Simulation summary

Compound  Space group  Case  Functional  Remark  Result
A-type lanthanum sesquioxide  -  nitrogen incorporated on the oxygen sublattice (N_O), net magnetization 0 μB (q = +7), 1 μB (q = +6), metastable geometry for q = +7  HISS  it has rearranged away from the named sites; one charge is never the lowest (negative U); an unsure charge correction  mass-weighted lattice relaxation ΔQ between the +7 and +6 charge states 3.30 amu^½ Å; largest atom displacement on changing charge state, +7/+6 0.18 angstrom
amorphous In-Ga-Zn-O (In:Ga:Zn = 2:1:3)  -  O atom (of a hydroxyl; neighbours Zn at 2.05 Å (which has 4 O), In at 2.20 Å (6 O), In at 2.50 Å (6 O); H at 0.970 Å; 0.97 Å from the defect) at interstitial H (charge +1; as a hydroxyl; nearest metals Zn at 2.4 Å, In at 2.5 Å, Zn at 2.7 Å, In at 2.7 Å and Ga at 3.0 Å)  r2SCAN  not checked against measurements; a learned potential made the glass; includes a lasting rearrangement of the glass; without the cell's charged background, about 0.2 eV higher per unit of positive charge; with the core hole its sign may differ  initial-state O 1s core-level binding energy shift relative to the O average in the defect-free film 0.77 eV; change in the atom's initial-state O 1s binding energy on introducing the defect 1.08 eV
hydroxylated (101) face of α-cristobalite SiO2 with 4.9 OH nm⁻² present as single silanols  -  loss peak (mostly the antisymmetric C-H stretch of CH3 bonded to Si) in the infrared difference spectrum (after less before, reacting groups only, field normal to the surface, 20 cm-1 line width) of the step O-SiMe3* + BCl3 → O-BCl2* + SiMe3Cl (earlier: SiMe3(NMe2) binds at O-H and loses NMe2 as HNMe2), supercell cross-section 1.6 nm²  r2SCAN+rVV10  such values missed their lab check in r2SCAN+rVV10; the product may have lower forms  harmonic frequency 3097 cm-1
zinc-blende SiC (3C, F-43m) containing 7.6×10²⁰ Zn atoms/cm³ in place of 1.56% of the Si atoms  -  periodic neutral impurities, r2SCAN lattice of the undoped host, spin-orbit coupling neglected  TASK on r2SCAN geometries  not checked against measurements; the valence band edge is ill-defined  ΔE on doping, lowest split VBM level (majority spin) -0.231 eV; spectral weight of the lowest level of the split valence band edge (majority spin) 35 %; ΔE_VBM (doped − undoped, 2nd-lowest sublevel, maj. spin) 0.144 eV; spectral weight of the 2nd-lowest sublevel of the split VB edge for majority spin 63 %
TiCl4 + CH3SH → Ti(CH3S)Cl3 + HCl (gas-phase protonolysis)  -  -  transition-state theory with Eckart tunneling on ωB97M-V//ωB97X-D3(BJ)  this method missed its lab check on rates  log10 k_HPL at 100 °C (k in cm³/molecule/s) -25.1; log10 k_HPL at 200 °C (k in cm³/molecule/s) -22.7; log10 k_HPL at 300 °C (k in cm³/molecule/s) -21.1; log10 k_HPL at 400 °C (k in cm³/molecule/s) -19.9
VN  P-6m2  Ir migration by the vacancy mechanism, on V's site, paired with a vacancy of V  r2SCAN  -  QB(Ir, TS) from Bader charge analysis 0.69 e; local magnetic moment on Ir in the transition state 0.03 Bohr magnetons; V_rel (saddle point) 6.5 Å³; shortest Ir–N separation in the transition-state geometry 2.02 angstrom; shortest Ir–V separation in the transition-state geometry 2.62 angstrom
bixbyite In2O3(001) capped with amorphous Al2O3  -  O atom (bonded to 1 Al at 1.74 Å and 2 In at 2.08 to 2.20 Å; 3.1 Å from the defect's centre; 0.1 Å into the bixbyite In2O3 from the interface) at an O vacancy with added F (charge +1; 1.4 Å into the amorphous Al2O3 from the interface) in a stack  HSE06 ΔSCF  atoms' shifts narrowly missed their lab check; one small model of the interface  core-level O 1s binding-energy shift (relative to the mean line inside the bixbyite In2O3 without the defect) 0.81 eV
AlP (space group F-43m) doped with 7.6×10²⁰ cm⁻³ C occupying 3.12% of the P sublattice  -  periodic neutral impurities, r2SCAN lattice of the undoped host, spin-orbit coupling neglected  LAK on r2SCAN geometries  not checked against measurements  ratio of free-hole concentration to dopant concentration 1